| Formula | Symmetry | Case | Method | Remark | Result |
|---|---|---|---|---|---|
| gas-phase reaction Sc(OMe)3 → Sc(OMe)2 + OMe | - | - | a collision-limit estimate on PBE0-D3(BJ) | not checked against measurements | log10 k_∞ (s⁻¹), upper bound, 200 °C -31.0; log10 k_∞ (s⁻¹), upper bound, 300 °C -22.3; log10 k_∞ (s⁻¹), upper bound, 400 °C -16.2 |
| zincite (ZnO) | - | Na dopant on a Zn site adjacent to a Na dopant on a Zn site, charge -1, spin 1/2, about Cs symmetry, nucleus: Zn with 4 O at 1.96 to 1.98 Å, 4.81 Å from the atom with the most spin, mean of 2 alike | HSE06 | the isotropic part lacks core polarization | isotropic hyperfine coupling constant of ⁶⁷Zn -0.88 MHz; ⁶⁷Zn dipolar hyperfine coupling T (A∥ = a_iso + 2T) 0.14 MHz |
| TaC | #225 | Br_i diffusion, at rest Br takes a site of C and pushes that atom out | r2SCAN | not checked against measurements; the small cell strains the interstitial, raising its energy; the small cell strains the saddle, raising its energy; a lower path may have been missed | classical energy barrier to three-dimensional migration (no ZPE) 4.60 eV; ZPE-corrected migration barrier for 3D diffusion 4.60 eV |
| Si2N2O | #36 | Co dopant on a Si site, charge -1, spin 2, about C1 symmetry, nucleus: Si with 1 O at 1.59 Å and 3 N at 1.73 to 1.74 Å, 3.16 Å from the atom with the most spin | r²SCAN on HSE06 geometries | the isotropic part lacks core polarization | ²⁹Si isotropic hf coupling (A_xx + A_yy + A_zz)/3 -6.21 MHz; anisotropic ²⁹Si hyperfine constant b (A∥ = a + 2b) -0.91 MHz |
| o-ZrO2 (Pca21) with 6.25 cation % Al filled layer by layer into adjacent cation planes stacked along [001] and compensating vacancies at 1.56% of the O positions | - | stress-free, Zr30Al2O63 cell | r²SCAN+rVV10 | - | density (ρ) 5.856 g/cm3; effective polar phonon frequency 299 cm^-1 |
| PtAl2 | Fm-3m | In migration by the vacancy mechanism, on Al's site, paired with a vacancy of Al | r2SCAN | this method missed its lab check | activation energy for diffusion with a frozen-in vacancy concentration 0.82 eV |
| beta-Si3N4 | - | Mg dopant on a Si site adjacent to a H interstitial defect, net spin 1 μB at charge -2 and 0 μB at charge -3 | HISS | one charge is never the lowest (negative U); it has rearranged away from the named sites; the pair isn't bound at some charges; one vibration describes it poorly; such values missed their lab check | Huang–Rhys factor in charge state -2, starting from the geometry of charge state -3 41; effective phonon energy at charge -2, -2/-3 configuration coordinate 54 meV; Huang–Rhys factor in charge state -3, starting from the geometry of charge state -2 18; effective phonon energy at charge -3, -2/-3 configuration coordinate 103 meV; spectral width of the emission at T = 0 K (h⁺ capture, initial q = -3) 0.64 eV |
| zinc-blende GaAs | F-43m | Ir on Ga's site | HSE06 | unreliable, as a larger cell changes the relaxation energy greatly | lattice reorganization energy λ (e⁻ capture, initial q = +1) 0.25 eV |
| bare Ni(111) | - | ordered monolayer of the amine C4H11N (R-NH2 → RNH2*, R = butyl) | optB88-vdW on rev-vdW-DF2 geometries | not checked against measurements; a small difference, which magnifies errors | ΔE_rxn per additional molecule for a coverage change from 3.85 to 4.81 nm⁻² (exothermic if negative) -1.3 eV; ΔE_rxn per additional molecule for a coverage change from 4.81 to 5.50 nm⁻² (exothermic if negative) -0.6 eV |
| interstitial Zn near the interface of amorphous HfO2 on amorphous InGaZn4O7 | - | 1.0 Å into the amorphous InGaZn4O7 from interface 2, bonded to 4 O at charge +2 | HISS | one site in one model; shallow levels aren't counted; includes a wider rearrangement of the stack; the defect moves or rebonds away from this site | stable charge q between the valence and conduction band edges of a-InGaZn4O7 2 e |
| Mo(110), with half a layer of O in threefold hollows (2×1) | - | etch step *Mo + *OH + HF(g) → *Mo-F + H2O(g) (HF turning OH into H2O; once the site has reacted with 1 HF), 1.12 nm² cell | r²SCAN+rVV10 | not checked against measurements | ΔE_rxn (separated reactants → separated products, most favourable site found) 0.10 eV |
| ZrSi2 | #63 | Co dopant on a Si site, the lowest of the inequivalent sites, rich limits set by the pure elements or spontaneous vacancies, ignoring other compounds | r2SCAN | not checked against measurements | defect formation energy of dissolved Co, Zr-rich chemical potentials, bulk Co reference -0.13 eV; defect formation energy of dissolved Co, Si-rich chemical potentials, bulk Co reference 0.66 eV |
| pristine (111) facet of Al | - | ordered monolayer of the alkyne C6H10 (R-C≡CH → RCC* + ½ H2, R = butyl), 3.63 molecules per nm², 1 per cell | r²SCAN+rVV10 on rev-vdW-DF2 geometries | this kind of calculation missed its lab check; such changes were mostly too negative; a thicker slab binds a little more weakly | overlayer-induced change in work function ΔW -1.22 eV |
| FE Hf0.5Zr0.5O2(111) (Pca2_1) between (111)-oriented rhodium plates with no voltage across them | - | 6 cation planes thick, ordered alloy, fcc Rh strained to fit the film, abrupt single-domain model, polarization counted from cubic fluorite, with 1/2 N added for each outermost cation at its top interface, at the top electrode | RPBE on r²SCAN+rVV10 geometries | the same calculation in r2SCAN+rVV10 missed its lab check; includes any change in the interface's bonding | change in electron Schottky barrier height on polarization reversal (P away from minus toward the electrode) 0.29 eV |
| RP-type layered perovskite Ba4Ti3O10 | - | stress-free, space group Fmm2, the ideal Ruddlesden-Popper cell's axes a ≤ b, single domain at 0 K and fixed strain | PBEsol | the same calculation in r2SCAN+rVV10 missed its lab check; seems to include a switch that may be irreversible; the cell is polar, so this may be a frozen ferroelectric's response | ε_r along b between E = −1 and +1 MV/cm 241; induced polarisation along the b axis at 1 MV/cm, in the stiffer sense 4.21 μC/cm2; stored energy density U under an electric field of 1 MV/cm in the less polarizable sense along b 1.98 J/cm³; induced polarisation along the b axis at 1 MV/cm (softer polarity) 38.33 μC/cm2; dielectric energy density at 1 MV/cm applied in the more easily polarised sense of the b axis 3.16 J/cm³ |
| WSi2 | I4/mmm | Ge on Si's site | r2SCAN | - | QTAIM atomic charge q(Ge) -0.19 e; local magnetic moment on Ge 0 μ_B; defect relaxation volume 2.4 Å^3; shortest germanium-silicon distance 2.61 Å; shortest germanium-tungsten distance 2.62 Å |